Simulation summary

MoVN$_2$ in P$\bar{3}$m1, (10$\bar{1}$0) slab, 4.8 Å thick film by DFT (PBEsol) → mean nearest-neighbour (NN) spacing 2.011 angstrom, slab thickness d between the centres of the outermost atoms 3.664 angstrom, shortest interatomic contact 1.967 angstrom
ordered In$_{0.75}$Ga$_{0.25}$P in Cm, (010) slab, 6.1 Å thick film by DFT (r2SCAN) → mean nearest-neighbour (NN) spacing 2.443 angstrom, slab thickness d between the centres of the outermost atoms 4.642 angstrom, shortest interatomic contact 2.319 angstrom
L12 Pd$_3$Co, (111) slab, 4.5 Å thick film by DFT (PBE) → mean nearest-neighbour (NN) spacing 2.579 angstrom, slab thickness d between the centres of the outermost atoms 2.279 angstrom, shortest interatomic contact 2.579 angstrom
Heusler GaMnCo$_2$ in Fm$\bar{3}$m, (110) slab, 6.0 Å thick film by DFT (PBEsol) → mean nearest-neighbour (NN) spacing 2.385 angstrom, slab thickness d between the centres of the outermost atoms 4.252 angstrom, shortest interatomic contact 2.331 angstrom
In$_2$BaSiGe in I4mm, (100) slab, 6.9 Å thick film by DFT (PBEsol) → mean nearest-neighbour (NN) spacing 2.869 angstrom, slab thickness d between the centres of the outermost atoms 5.113 angstrom, shortest interatomic contact 2.437 angstrom
ordered Hf$_{0.5}$Ti$_{1.5}$N in Amm2, (010) slab, 10.4 Å thick film by DFT (PBEsol) → mean nearest-neighbour (NN) spacing 2.064 angstrom, slab thickness d between the centres of the outermost atoms 9.462 angstrom, shortest interatomic contact 1.994 angstrom
Pb2TeS in R-3m, (11-20) surface, 10.9 Å film by DFT (r2SCAN) → mean nearest-neighbour (NN) spacing 2.914 angstrom, slab thickness d between the centres of the outermost atoms 9.162 angstrom, shortest interatomic contact 2.797 angstrom
ordered YSc$_{0.5}$Al$_{0.5}$N$_2$ in R3m, (11$\bar{2}$0) slab, 4.9 Å thick film by DFT (PBE) → mean nearest-neighbour (NN) spacing 2.105 angstrom, slab thickness d between the centres of the outermost atoms 3.466 angstrom, shortest interatomic contact 1.866 angstrom
double perovskite MoZnBa$_2$O$_6$, (110) slab, 5.8 Å thick film by DFT (PBE) → mean nearest-neighbour (NN) spacing 2.069 angstrom, slab thickness d between the centres of the outermost atoms 5.333 angstrom, shortest interatomic contact 1.772 angstrom
ordered In$_{0.75}$Ga$_{0.25}$S in Cm, freestanding sheet, 1L by PBE+D3(BJ) → mean nearest-neighbour (NN) spacing 2.460 angstrom, z$_{max}$ − z$_{min}$ of the atomic positions 5.183 angstrom, a 3.796 angstrom, b 6.595 angstrom
VTiO$_4$ in I$\bar{4}$m2, (100) slab, 5.7 Å thick film by DFT (PBE) → mean nearest-neighbour (NN) spacing 1.847 angstrom, slab thickness d between the centres of the outermost atoms 4.585 angstrom, shortest interatomic contact 1.748 angstrom
SnSi$_2$CGe$_2$ in Imm2, (100) slab, 3.6 Å thick film by DFT (PBEsol) → mean nearest-neighbour (NN) spacing 2.135 angstrom, slab thickness d between the centres of the outermost atoms 4.596 angstrom, shortest interatomic contact 1.784 angstrom
ordered Cd$_{0.5}$Zn$_{0.5}$O in R3m, (11$\bar{2}$0) slab, 6.9 Å thick film by DFT (PBE) → mean nearest-neighbour (NN) spacing 1.983 angstrom, slab thickness d between the centres of the outermost atoms 5.518 angstrom, shortest interatomic contact 1.880 angstrom
MoSi$_2$C$_3$ in Imm2, (010) slab, 4.8 Å thick film by DFT (PBE) → mean nearest-neighbour (NN) spacing 1.825 angstrom, slab thickness d between the centres of the outermost atoms 3.371 angstrom, shortest interatomic contact 1.767 angstrom
SnTiS$_4$ in Cm, freestanding sheet, 3-layer by PBE+D3(BJ) → mean nearest-neighbour (NN) spacing 2.465 angstrom, z$_{max}$ − z$_{min}$ of the atomic positions 14.38 angstrom, mean interlayer spacing ⟨d⟩ 5.726 angstrom
Sn$_2$Ge$_2$Se$_5$O$_3$, freestanding sheet by DFT (PBEsol) → mean nearest-neighbour (NN) spacing 2.252 angstrom, z$_{max}$ − z$_{min}$ of the atomic positions 3.387 angstrom, a 6.864 angstrom, b 11.80 angstrom, mean bond length at the O site for 3-fold coordination 2.111 angstrom, mean bond length at the Se site for 3-fold coordination 2.602 angstrom
α-quartz GeO2 in P3221, (0001) surface, 5.7 Å film by DFT (PBEsol) → mean nearest-neighbour (NN) spacing 1.721 angstrom, slab thickness d between the centres of the outermost atoms 4.818 angstrom, shortest interatomic contact 1.656 angstrom
C54 titanium disilicide, (010) slab, 10.3 Å thick film by DFT (PBE) → mean nearest-neighbour (NN) spacing 2.523 angstrom, slab thickness d between the centres of the outermost atoms 9.352 angstrom, shortest interatomic contact 2.497 angstrom
SnPb$_2$SSe$_2$ in P3m1, (11$\bar{2}$0) slab, 4.3 Å thick film by DFT (PBE) → mean nearest-neighbour (NN) spacing 2.745 angstrom, slab thickness d between the centres of the outermost atoms 2.072 angstrom, shortest interatomic contact 2.618 angstrom
ordered Mg$_{0.5}$Zn$_{0.5}$O in Cmmm, (010) slab, 11.6 Å thick film by DFT-LDA → mean nearest-neighbour (NN) spacing 1.898 angstrom, slab thickness d between the centres of the outermost atoms 10.65 angstrom, shortest interatomic contact 1.872 angstrom
PtIrSi$_2$ in Pmn2$_1$, (100) slab, 3.5 Å thick film by DFT (PBEsol) → mean nearest-neighbour (NN) spacing 2.370 angstrom, slab thickness d between the centres of the outermost atoms 2.453 angstrom, shortest interatomic contact 2.370 angstrom
Mo$_3$KTe$_3$ in P6$_3$/m, (0001) slab, 11.4 Å thick film by DFT (PBEsol) → mean nearest-neighbour (NN) spacing 2.803 angstrom, slab thickness d between the centres of the outermost atoms 9.348 angstrom, shortest interatomic contact 2.439 angstrom
ordered In$_{0.5}$Ga$_{0.25}$Al$_{0.25}$N in P3m1, (11$\bar{2}$0) slab, 5.1 Å thick film by DFT (PBE) → mean nearest-neighbour (NN) spacing 1.937 angstrom, slab thickness d between the centres of the outermost atoms 3.671 angstrom, shortest interatomic contact 1.812 angstrom
ordered Mg$_{0.5}$Cd$_{0.5}$Se in P3m1, (11$\bar{2}$0) slab, 6.5 Å thick film by DFT (PBE) → mean nearest-neighbour (NN) spacing 2.568 angstrom, slab thickness d between the centres of the outermost atoms 4.707 angstrom, shortest interatomic contact 2.521 angstrom
ditantalum pentoxide in Cmmm, (110) slab, 7.3 Å thick film by DFT-LDA → mean nearest-neighbour (NN) spacing 1.884 angstrom, slab thickness d between the centres of the outermost atoms 5.901 angstrom, shortest interatomic contact 1.833 angstrom
Pt$_3$Se$_4$Te$_2$ in C2/m, (010) slab, 7.7 Å thick film by DFT (PBE) → mean nearest-neighbour (NN) spacing 2.508 angstrom, slab thickness d between the centres of the outermost atoms 6.200 angstrom, shortest interatomic contact 2.404 angstrom
CrTi$_2$N$_3$ in I4/mmm, (110) slab, 6.3 Å thick film by DFT (PBE) → mean nearest-neighbour (NN) spacing 2.031 angstrom, slab thickness d between the centres of the outermost atoms 4.329 angstrom, shortest interatomic contact 1.981 angstrom
TiTaS$_2$Se$_2$ in C2/m, freestanding sheet, 2-layer by PBE+D3(BJ) → mean nearest-neighbour (NN) spacing 2.480 angstrom, z$_{max}$ − z$_{min}$ of the atomic positions 9.206 angstrom, mean interlayer spacing ⟨d⟩ 5.913 angstrom
VTiC$_2$ in R$\bar{3}$m, (10$\bar{1}$0) slab, 5.2 Å thick film by DFT (PBE) → mean nearest-neighbour (NN) spacing 1.935 angstrom, slab thickness d between the centres of the outermost atoms 4.177 angstrom, shortest interatomic contact 1.845 angstrom
ordered W$_{0.5}$Mo$_{0.5}$VO$_5$ in P$\bar{4}$, freestanding sheet, 1L by PBE+D3(BJ) → mean nearest-neighbour (NN) spacing 1.719 angstrom, z$_{max}$ − z$_{min}$ of the atomic positions 6.396 angstrom, a 6.519 angstrom
ZrTiSi2, (100) film, about 8 Å thick (on the ordered crystal's own axes), with V for the outermost Ti by DFT (PBE) → mean nearest-neighbour (NN) spacing 2.495 angstrom, z$_{max}$ − z$_{min}$ of the atomic positions 5.751 angstrom, nearest-neighbour distance from a substitution site to the rest of the slab 2.427 angstrom
ScTiCN in R3m, (11-20) surface, 4.7 Å film by DFT (PBE) → mean nearest-neighbour (NN) spacing 2.060 angstrom, slab thickness d between the centres of the outermost atoms 3.256 angstrom, shortest interatomic contact 2.021 angstrom